Simulation summary

tetragonal NbAs2 (I4/mmm, tetragonal) by DFT-r2SCAN => density of states within about 0.4 eV of the Fermi level 0.410 states/eV per atom
orthorhombic Al9Nb2Ta (Immm, orthorhombic), (001) face, 11.5 Å thick layer by DFT-r2SCAN => work function 4.38 eV
orthorhombic CsCNS (Pnma, orthorhombic), (100) face, 7.9 Å thick layer by DFT-PBEsol => mean distance to the nearest neighbour 1.784 Å, distance between the film's outermost nuclei 7.500 Å, shortest distance between two atoms 1.191 Å
RhIrO4 (Cmmm), (100) surface, 9.6 Å film by DFT-PBE => density of states within about 0.2 eV of the Fermi level 0.730 states/eV per atom
hexagonal PbSi2 (P-6m2, hexagonal) by PET-OMat-S (machine-learned potential) => volume 26.9 Å³ per atom
rock-salt NbC (Fm-3m, cubic), (001) face, 4.5 Å thick layer by DFT-PBE => work function 3.38 eV; vs measured: NbC (Fm-3m): work function = 3.8 eV
hexagonal Cu2AgCo (P-6m2, hexagonal), (11-20) face, 5.2 Å thick layer by DFT-r2SCAN => density of states within about 0.2 eV of the Fermi level 0.428 states/eV per atom, largest spin moment on one atom 2.023 μB
B33 NiZr (Cmcm, orthorhombic), (010) face, 9.9 Å thick layer by DFT-PBEsol => mean distance to the nearest neighbour 2.603 Å, distance between the film's outermost nuclei 7.534 Å, shortest distance between two atoms 2.562 Å
cubic Ni2Si (Fm-3m, cubic), (110) face, 13.2 Å thick layer by MACE-MPA-0 (machine-learned potential) => surface energy 1.59 J/m²
monoclinic SnHfS4 (Pc, monoclinic) by MACE-MPA-0 (machine-learned potential) => volume 20.5 Å³ per atom
orthorhombic V2O5 (Pmmn, orthorhombic) by DFT-PBEsol => formation energy -2.34 eV per atom; vs measured: formation enthalpy = -373 kcal/mol (298 K)
Heusler LiAg2In (Fm-3m), Ga substituting for Li, 1 in 8 by MACE-MPA-0 (machine-learned potential) => substitution energy 0.93 eV
hcp Al (P63/mmc), Mg substituting for Al, 1 in 48 by DFT (LDA) => density of states within about 0.4 eV of the Fermi level 0.399 states/eV per atom
tetragonal SnGeS4 (I41/a, tetragonal), 2D form, 1L by DFT-r2SCAN => electron affinity 4.32 eV
wurtzite ZnO (P63mc), (10-10) surface, 11.2 Å film by PW91 => calculated band gap 0.95 eV; vs measured: bulk ZnO (wurtzite, P63mc): band gap = 3.2 eV
Fe2CoPd (P4/mmm) by DFT-PBE => lattice constant a 2.747 Å, lattice constant c 6.744 Å